formula; symmetry; system; functional; remark; result
H2 adsorbed on Al/Sc-terminated Al3Sc(111) precovered with 4.3 N(CH3)2 per nm²; -; 1.16 nm² cell; optB88-vdW//rev-vdW-DF2; the same calculation in rev-vdW-DF2 missed its lab check on clean surfaces; adsorption energy, with more negative values meaning stronger binding -0.32 eV
clean Si0.5Ge0.5(001)-2×1; -; band of the Si-H stretch of SiH bonded to two Ge and Si (one mode per cell) at the reacting site after the step SiH3CH3(g) → SiH2CH3* + H* (at the two atoms of one dimer (bare Si and bare Si)), 2.5 nm² cell; r2SCAN+rVV10; "not checked against measurements; the product may have lower forms"; out-of-plane IR intensity per cell 12 km/mol
α-gallium(III) nitride; -; Co_Ga defect, charge +1, spin 5/2, about C3v symmetry, nucleus: Ga with 4 N at 1.93 to 1.99 Å, 3.19 Å from the atom with the most spin, mean of 3 alike; DFT-HSE06; the isotropic part lacks core polarization; "gallium-69 hyperfine parameter along the principal axis of weakest coupling -2.44 MHz; ⁶⁹Ga principal hyperfine coupling constant (second largest in magnitude) -7.09 MHz; largest-magnitude principal value of the ⁶⁹Ga hyperfine tensor -7.71 MHz"
cubic In3AlAs4; P-43m; substitutional vanadium on the Al site, ordered phase of the alloy; r2SCAN+rVV10 with HSE06 band edges; "spin-orbit coupling matters here, and is left out; less sure for a partly filled d or f shell; a charge may not be stable; this method missed its lab check"; "ε(+1/0) − Ev 0.02 eV; Ec − ε(+1/0) 1.02 eV"
hexagonal La2O3; P-3m1; Zr on La's site, charge 0, spin 1/2, about Cs symmetry, nucleus: La with 7 O at 2.37 to 2.78 Å, 3.53 Å from the atom with the most spin, mean of 2 alike; DFT-HSE06; "hardly checked against measurements for such a metal; this charge is never the stable one; the isotropic part lacks core polarization"; "¹³⁹La Fermi contact hyperfine coupling -10.2 MHz; ¹³⁹La dipolar hyperfine term A_dip (A∥ = A_iso + 2A_dip) 0.92 MHz"
3-atom magnesium cluster adsorbed on the hydrogen-passivated 4H-SiC(0001) surface (one H per outermost Si); -; most stable structure located, not reacted with the substrate; r2SCAN+rVV10; this method missed its lab check; "Eb = [n E_adatom/slab − E_cluster/slab − (n − 1) E_slab]/n 0.24 eV; energy required to detach a single atom from the cluster onto the bare surface as an isolated adatom 0.55 eV; excess energy per atom relative to the bulk metal 1.48 eV; Eb/n relative to isolated gas-phase atoms (positive = bound) 0.34 eV"
C; Fd-3m; B on C's site next to interstitial C, charge 0, spin 1/2, about Cs symmetry, nucleus: C with 4 C at 1.44 to 1.58 Å, 2.2 Å from the atom with the most spin, mean of 2 alike; PBEsol on HSE06 geometries; -; "isotropic ¹³C hyperfine coupling constant 70.2 MHz; b(¹³C) (where A∥ = a + 2b) 5.89 MHz; Voronoi atomic spin population ρ 0.045 electrons"
amorphous InZnO_x (In/Zn = 2/1); -; "In atom (neighbours O at 2.07, 2.11, 2.21 and 2.24 Å; H at 1.75 Å; nearest metal Zn at 3.25 Å; 1.75 Å from the defect) at an O vacancy holding two H (charge 0; as two H on metals; the missing O was bonded to 4 In; nearest metals In at 2.1 Å, In at 2.3 Å, In at 2.4 Å, In at 2.8 Å and Zn at 3.7 Å)"; LAK on r2SCAN geometries; "such values missed their lab check, which had only other elements; a learned potential made the glass"; "C_Q(¹¹⁵In) -212 MHz; asymmetry parameter of the nuclear quadrupole interaction 0.78"
BCl3 on the bare ruthenium (10-10) surface; -; molecular adsorbate, areal density 1.09 nm⁻²; r2SCAN+rVV10; at best metastable, as a reacted form is lower in r2SCAN+rVV10; "closest bonding distance of adsorbate Cl to surface Ru 2.45 Å; closest bonding distance of adsorbate B to surface Ru 2.12 Å; largest change in B-Cl bond length on adsorption 0.291 Å"
rutile GeO2; P42/mnm; As on Ge's site, charge 0, spin 1/2, about D2h symmetry, nucleus: As with 6 O at 1.93 to 1.96 Å, part of the defect and with the most spin; DD-PBE0 on HSE06 geometries; "this charge is never the stable one; the sign means little, as η is near 1"; ⁷⁵As nuclear quadrupole coupling constant -27.4 MHz
Ru segregated to the coincidence interface between W(001) and TiN(001); -; 1 solute per 0.80 nm², 8:9 surface unit cell match, twist angle 45°, TiN strain -0.2% and -0.2%; DFT-r2SCAN; "this method missed its lab check; an idealized interface, with no sites tried inside the TiN"; "Rice-Wang embrittlement energy per solute atom, signed negative for embrittlers and positive for cohesion enhancers, solute ending up on the TiN fracture surface 3.95 eV; segregation-induced change in W_sep per unit area (solute staying on the TiN fracture surface) 0.79 J/m^2"
the transition state of the gas-phase silylation MoH2Cp2 + Si2Cl6 → MoH(SiCl3)Cp2 + SiHCl3; -; singlet path; ωB97X-D3(BJ); -; "breaking Mo–H bond length 1.73 Å; MBO of the breaking Mo–H bond 0.42; d(Si–Si) of the breaking bond 2.92 Å; breaking-bond Si-Si bond order (Mayer) 0.43; incipient Mo–Si bond distance 2.56 Å; Mayer bond order of the forming Mo-Si bond 0.84"
SiO2 (amorphous, surface OH: 4.1 nm⁻²); -; "band of the rock of CH2 bonded to C and N (mixed with the rock of CH3 bonded to C; 2 modes per cell) at the reacting site after the step O-H* + SiMe3(NEt2) → O-SiMe2(NEt2)* + CH4, slab model with a cell area of 1.5 nm²"; rev-vdW-DF2; "not checked against measurements; one small patch, and a learned potential made the glass; the product may have lower forms"; out-of-plane IR intensity per cell 2.9 km/mol
SiMe2(NMe2)2 adsorbed on fluorinated rutile SnO2(110), with 4.7 terminal F and 4.7 bridging F per nm²; -; molecular adsorbate, areal density 0.78 nm⁻²; RPBE-D3//r2SCAN+rVV10; "not checked against measurements; the gap nearly closes, so it's sensitive to the cell and method; depends on the slab's thickness"; Ead (negative values indicate attraction to the surface) -1.81 eV
gas-phase oxidative addition Ir(Me-amd)(CO) + H2 → IrH2(Me-amd)(CO); -; Me-amd: N,N'-dimethylacetamidinate; transition-state theory with Eckart tunneling on ωB97M-V//ωB97X-D3(BJ); "this method missed its lab check on rates; in ωB97M-V at 300 °C it's limited by collisions, so only an upper bound; a lower saddle may exist; overstated, as the saddle lies below the reactants; may be far slower at low pressure"; "log₁₀[k∞(100 °C)/(cm³ molec⁻¹ s⁻¹)] -8.8; log₁₀[k∞(200 °C)/(cm³ molec⁻¹ s⁻¹)] -8.8; log₁₀[k∞(300 °C)/(cm³ molec⁻¹ s⁻¹)] -8.7; log₁₀[k∞(400 °C)/(cm³ molec⁻¹ s⁻¹)] -8.7"
beta-gallia; -; V_O–Ca_Ga pair, CN(O site) = 3 Ga at 1.91 Å on average, CN(Ga site) = 6 O at 2.00 Å on average, total moment 1 μ_B in the +2 charge state and 0 μ_B in the +1 charge state, using the metastable structure of the +2 charge state; DFT-HSE06; "the host also self-traps holes; such energies were too low in their lab check"; E_opt (vertical), hole photoionization to the valence band from charge +2 1.55 eV